At the rev-vdW-DF2 level, the isomerization of cyclic C5* to CCCCC* over Ru(101̄5) (ring-C5: a ring of bare carbon atoms) (remark: this method missed its lab check) shows a barrier height from the adsorbed reactant to the transition state of 0.17 eV.